First-principles data

compound	case	method	remark	result
amorphous SiO$_{2}$ with a surface OH concentration of 4.1 × 10¹⁴ cm⁻²	etch step (*O)3Si(OH) + HF(g) → (*O)3SiF + H2O(g) (HF replacing OH), at one SiO₄ unit with initial-state Si–O distances of 1.60, 1.63, 1.64 and 1.64 Å, lateral cell area 1.45 nm²	r²SCAN+rVV10	this method missed its lab check on barriers; one patch of a glass that a learned potential made; one site of one small amorphous model; the surface is metastable, as it has a lower form	forward activation barrier starting from the adsorbed reactant 1.21 eV; relative energy of the transition state, with the separated reactants as zero 0.65 eV; reverse activation barrier relative to the adsorbed products 1.28 eV
Cl-covered Si(110)	reaction SiH3(g) + Cl* → SiH3Cl(g) (abstraction by a radical) at a surface Si atom, 1.25 nm² cell	r²SCAN+rVV10	this method missed its lab check on barriers; a barrierless path may exist; includes the strain of a crowded layer	surface reaction barrier from the adsorbed reactant, E$_{act}$ 0.07 eV; ΔE‡ measured from the infinitely separated reactants -0.09 eV; E$_{a}$,rev (from adsorbed products) 1.24 eV; energetic span of the reaction path, desorption included (largest rise from any state to a later one) 0.30 eV